When the reaction Rh(C2H4)2(Cp)* → Rh(C2H4)2* + (Cp)* on Al/Rh-terminated RhAl(110) is calculated with rev-vdW-DF2 (remark: this method puts whole depositions too far uphill), the reaction energy for separately adsorbed reactants and products is -1.51 eV.
When an isolated pair of neutral S and Cl atoms (lowest electronic state found, head-on collision, by centre-of-mass energy) is calculated with scalar-relativistic CCSD(T) (remark: not checked against measurements), the apsis of the collision at 1000 eV is 0.4341 Å and the apsis of the collision at 3000 eV is 0.2704 Å.
We ran r2SCAN+rVV10 on the band of the symmetric Si-Cl stretch of Cl bonded to Si (mixed with the motion of the slab's own bonds; skeletal bend at Si bonded to three Cl and O; one mode per cell) at the reacting site after the step O-H* + SiCl4 → O-SiCl3* + HCl on hydroxylated α-Al₂O₃(0001) (15.3 bridging OH/nm²) (computational cell 1.4 nm² in area) (remark: the product may have lower forms; less sure, as it couples to atoms that were held) and found that its participation of the named motion in the band is 41 %.
We ran RPBE//r2SCAN+rVV10 on the reaction Ge2H6(g) + Cl* → GeH3* + GeH3Cl(g) (exchange with a surface group; the two bonds swap partners) at a surface Si atom that is rebonded to a step on Cl-covered Si(001)-2×1 with rebonded SB steps (4.73 nm² cell) (remark: not checked against measurements; other bonds change too; the product isn't quite the equation's) and found that its barrier for the back reaction of the adsorbed products is 0.69 eV.
We ran r2SCAN+rVV10//rev-vdW-DF2 on solid Co(C15H21Si) (C15H21Si has SMILES CC1=C(C)C(C[Si](C)(C)c2ccc[cH-]2)=C1C) (molecular crystal, space group P-1, 4 formula units per primitive cell) (remark: the same calculation in rev-vdW-DF2 missed its lab check on differences between like compounds) and found that its sublimation energy excluding zero-point and thermal contributions is 103.3 kJ mol⁻¹ and its ΔH_sub(298 K) estimated as ΔE_static − 2RT is 98.3 kJ mol⁻¹.
We ran DFT (r2SCAN) on Al at the Σ13 (510)[001] STGB in fcc Cu (one solute per 0.98 nm² of GB, occupying the Cu site that is most compressed) (remark: this method missed its lab check) and found that its dopant or impurity segregation energy, bulk Cu substitutional site as zero (negative if trapped) is 0.22 eV.
When the reaction MoO2Cl* + H2 → MoHOCl(OH)* on AlN(0001) with 0.75 ML NH₂ and 0.25 ML NH₃ on the surface Al atoms, after the reaction N-H* + MoO₂Cl₂ → N-MoO₂Cl* + HCl (lateral cell area 1.00 nm², under 10 Pa of gas) is calculated with transition-state theory on rev-vdW-DF2//r2SCAN+rVV10 (remark: not checked against measurements; the polar slab has an unscreened field; the precursor's own reaction is doubtful; the reference surface relaxed to a lower form; with estimated vibrations), the log10 k_fwd (k_fwd in s⁻¹, adsorbed reactant) at 250 °C is -6.4.
We ran PBEsol ΔSCF on r2SCAN+rVV10 geometries on a C atom (bonded to 2 H, N and C; one of 4 alike) of gaseous tetrakis(ethylmethylamido)zirconium (Zr(NEtMe)4) (isolated, in vacuum) (remark: its lab check passed, but lacked some of these elements) and found that its C 1s ionization potential (IP, relative to vacuum, aligned to one experimental line) is 290.80 eV and its XPS chemical shift of C 1s vs. C bonded to 4 H in CH₄(g) is -0.04 eV.
We ran harmonic transition-state theory on RPBE//rev-vdW-DF2 on the dissociation of adsorbed CCHCCHO into adsorbed CCHCCO and H on Ru(101̄5) and found that its log10 of the rate constant of the forward reaction in s⁻¹ at 200 °C is 1.4, its log10 of the rate constant of the forward reaction in s⁻¹ at 300 °C is 3.4, its log10 of the rate constant of the forward reaction in s⁻¹ at 400 °C is 4.8 and its log10 of the site-normalized backward rate constant in s⁻¹ at unit coverages, 300 °C is 2.8.
We ran scalar-relativistic ωB97M-V on a pair of neutral Ge and Hf atoms in vacuum (lowest electronic state found, head-on collision, vs. center-of-mass energy) (remark: not checked against measurements) and found that its apsis of the collision at 300 eV is 0.886 Å, its apsis of the collision at 1000 eV is 0.662 Å and its apsis of the collision at 3000 eV is 0.4854 Å.
We ran r2SCAN+rVV10 on a free-standing ZrO₂ slab (parent phase: polar orthorhombic Pca21, orientation: (001), cation layers: 12) (c-axis polarization, 1×2 surface periodicity, positive face gaining and negative face losing 1 O²⁻ per 53 Å²) (remark: not checked against measurements; the k-mesh can miss a band edge) and found that its bulk-referenced electron affinity (positive polarization face) is 3.06 eV and its electron affinity of the P− face measured from the bulk E_C is 3.28 eV.
When a fluorine–carbon defect pair (Fᵢ–C_{O}) in alpha-quartz silicon(IV) oxide (charge 0, spin 1/2, about C1 symmetry, nucleus: F with 1 C at 1.36 Å, part of the defect, 1.36 Å from the atom with the most spin) is calculated with r2SCAN on HSE06 geometries, the N↑ − N↓ in the atom's Voronoi cell is 0.107 electrons.